Computed values

- Pb3Ge5 [Amm2, no. 38], (010) in-plane biaxial strain of +2.25%, no out-of-plane cell relaxation: PBEsol density of states within about 0.2 eV of the Fermi level 0.251 states/eV per atom, energy relative to the unstrained cell 8.688 meV/atom, mean in-plane stress, positive in tension 1.917 GPa
- Ca2PtPd [Fm-3m, no. 225]: PBEsol (remark: doubtful) mean Fermi velocity 5.352 10⁵ m/s
- MgHgO2 [R-3m], at 8 GPa: HSEsol calculated smallest direct gap 3.426 eV
- Zn2SiO4-III [Pnma], +1% biaxial strain in the (010) plane: r2SCAN lowest optical phonon at the zone centre (negative if imaginary) 68.50 cm⁻¹, mean electronic relative permittivity 2.987, long-wavelength refractive index (mean over directions) 1.728 [experimental value: unstrained Zn2SiO4 (willemite, R-3): refractive index = 1.69 (at 589 nm, single value)]
- ZnAl2SnO6 [P-3m1, no. 164]: SevenNet-0+D3(BJ) (machine-learned potential) (remark: without LO-TO splitting) highest zone-center phonon frequency 888 cm⁻¹
- RhAlBr6 [C2]: LDA (remark: without LO-TO splitting) highest zone-center phonon frequency 326 cm⁻¹
- MgCd2S3 [P-3m1], -1% biaxial strain in the (0001) plane: PET-OMAD-S (machine-learned potential) energy relative to the unstrained cell 1.631 meV/atom, mean in-plane stress, positive in tension -1.396 GPa
- Y2ScInN4 [I4/mmm, no. 139], at a pressure of 3 GPa: DD-RSH-CAM calculated smallest direct gap 1.601 eV
- Cu4SSeTe2 [P3m1, no. 156]: optB88-vdW density of states within about 0.2 eV of the Fermi level 0.744 states/eV per atom
- SnCdSeTe [P6_3mc, no. 186]: rVV10 mean electron effective mass 0.20 electron masses
- Cd5SSe3Te [Imm2, no. 44]: SG4 mean electron effective mass 0.06 electron masses
- LiZrNO [Pmmn, no. 59], at the lattice parameters of LiTiNO: PBEsol (remark: doubtful) mean electronic relative permittivity 7.318, long-wavelength refractive index (mean over directions) 2.705
- MgLa2HfO6 [C2/m, no. 12]: PBEsol shear modulus (Hill average) 73.50 GPa, Young's modulus (Hill average) 188.5 GPa, Poisson's ratio (Hill average) 0.282, longitudinal speed of sound in a polycrystal 5.723 km/s, transverse speed of sound in a polycrystal 3.151 km/s
- Hg4Cu [I4/mmm, no. 139]: PBEsol volume 20.1 Å³ per atom
- InAl5As4P2 [P3m1, no. 156]: LAK hole mass (harmonic mean over directions) 0.378 m_e
- Hf2PbSiO8 [Cmm2, no. 35]: HSE06+BSE refractive index at 589 nm with excitons 2.217
- Zr2Ti2CoIrSi4 [C222]: BEEF-vdW volume 15.8 Å³ per atom
- SnCGe2 [P-4m2, no. 115]: r2SCAN (remark: doubtful) density of states within about 0.2 eV of the Fermi level 0.360 states/eV per atom
- Li2YBiTe4 [P2/m]: SCAN hole mass (harmonic mean over directions) 0.265 m_e
- Zr2Nb2CN [P2/m, no. 10]: PBEsol density of states within about 0.2 eV of the Fermi level 0.429 states/eV per atom, shear modulus (Hill average) 93.77 GPa, Young's modulus (Hill average) 242.1 GPa, Drude plasma energy (mean over directions) 3.341 eV, resistivity times mean free path, ρλ (mean over directions) 19.24 10⁻¹⁶ Ω m², Poisson's ratio (Hill average) 0.291
- LiVOsSi [F-43m, no. 216]: MS-PBEl calculated smallest direct gap 1.071 eV
- CsInS2 [I-4m2, no. 119]: PET-OMAD-S (machine-learned potential) formation energy -0.95 eV per atom
- Hf3CN2 [I4/mmm, no. 139]: LAK density of states within about 0.2 eV of the Fermi level 0.220 states/eV per atom
- Zr2VZn [P4/mmm, no. 123], at the lattice parameters of Ti2VZn: PBEsol density of states within about 0.2 eV of the Fermi level 0.978 states/eV per atom, mean Fermi velocity 3.323 10⁵ m/s, Drude plasma energy (mean over directions) 5.366 eV, Drude plasma energy (in the basal plane) 5.732 eV, Drude plasma energy (along c) 4.545 eV, resistivity times mean free path, ρλ (mean over directions) 7.260 10⁻¹⁶ Ω m²